DFT-LDA predicts that Ni4LaMg in #216 has a density of electronic states g(E) within roughly 0.2 eV on either side of the Fermi level of 0.971 states/eV per atom.